Within LDA, LiFeCl4 in I-4 (remark: doubtful) is found to have a conduction-band effective mass of 4.59 m_0. Within MGGAC, Ag1 Cl7 Rb2 in C2/m is found to have a conduction-band effective mass of 2.07 m_0. Within r2SCAN+D3(BJ)+SOC, Ba1 S1 Sr2 Te2 in C2/c (remark: doubtful) is found to have a conduction-band effective mass of 0.40 m_0. ordered Ba0.5Sr0.5S6 in C2 was studied in GGA-PBEsol (remark: doubtful), where its conduction-band effective mass equals 1.57 m_0. Within mBEEF, a 2D sheet of S1 Se1 Sn1 in C2/c (layer number N = 1) (remark: doubtful) is found to have a conduction-band effective mass of 0.38 m_0. Within WC, Mg1 Pb4 Se5 in C2/m is found to have a conduction-band effective mass of 0.19 m_0. Within HSE06, Al1 Cs1 Te2 in C2/c is found to have a conduction-band effective mass of 0.66 m_0. Br6 Cs1 I3 Rb2 in C2/m was studied in HSE06, where its conduction-band effective mass equals 0.78 m_0. Within vdW-DF-cx, Cs1 K1 Te3 in Cmc2_1 (remark: doubtful) is found to have a conduction-band effective mass of 0.67 m_0. Within r2SCAN+SOC, Ba1 Cl6 In1 Li1 in P312 is found to have a conduction-band effective mass of 0.74 m_0. SrCa5Se6 in C2/m was studied in GGA-PBEsol (remark: doubtful), where its conduction-band effective mass equals 0.37 m_0. Within GLLB-SC, Mo1 S2 Se2 W1 in P2/m (remark: doubtful) is found to have a conduction-band effective mass of 0.67 m_0. Within mTASK, As1 Ba2 Bi1 Hg1 in Cmc2_1 is found to have a conduction-band effective mass of 0.16 m_0. A 2D sheet of Cl1 Sb1 Se1 in C2/m (layer number N = 1) was studied in rVV10 (remark: doubtful), where its conduction-band effective mass equals 0.26 m_0. Within GGA-PBEsol, BaTa2Se6 in C2/m (remark: doubtful) is found to have a conduction-band effective mass of 1.04 m_0. Ca2 Cs1 H8 Rb3 in Amm2 was studied in r²SCAN, where its conduction-band effective mass equals 0.79 m_0. Within GGA-PBEsol, BaYAgSSe2 in Cmcm is found to have a conduction-band effective mass of 0.60 m_0. Within HSE06+D3, MgS2C2O6F6 in R-3 is found to have a conduction-band effective mass of 0.93 m_0. Pb3 S1 Te3 Zn1 in Amm2 was studied in LDA, where its conduction-band effective mass equals 0.16 m_0. Within HISS, Cd1 Mg1 Se3 Zn1 in P3m1 is found to have a conduction-band effective mass of 0.15 m_0. Within r²SCAN, Al2 In3 N2 P3 in Imm2 is found to have a conduction-band effective mass of 0.15 m_0. Within GGA-PBEsol, Cd2 Cu1 Ga1 S2 Te2 in C2 is found to have a conduction-band effective mass of 0.07 m_0. La1 O6 Y3 in Cm was studied in GGA-PBEsol (remark: doubtful), where its conduction-band effective mass equals 1.03 m_0. Within MS1, Mg2 S3 Te2 Zn3 in R3m is found to have a conduction-band effective mass of 0.22 m_0. Br1 Cl2 Cs1 in P6_3/mmc was studied in GGA-PBEsol, where its conduction-band effective mass equals 1.49 m_0. Within r²SCAN, Ba2 Hg1 P2 in Cmc2_1 is found to have a conduction-band effective mass of 0.22 m_0. Within GGA-PBEsol, Mg2Zn3S4Se in I-4m2 is found to have a conduction-band effective mass of 0.19 m_0. B2 Ca1 F8 in C2/m was studied in r²SCAN, where its conduction-band effective mass equals 0.92 m_0. As1 P1 Sr3 in P3m1 was studied in GGA-PBEsol, where its conduction-band effective mass equals 0.44 m_0. Within HSE06+D3, a sheet of SrH2S2 in P-3m1 (4 layers) (remark: doubtful) is found to have a conduction-band effective mass of 0.65 m_0. Within rVV10, a 2D sheet of Re2 S1 Se2 Te1 in P-1 (2 layers thick) is found to have a conduction-band effective mass of 1.77 m_0. Within HISS, Ba2SnTe3 in C2/c is found to have a conduction-band effective mass of 0.28 m_0.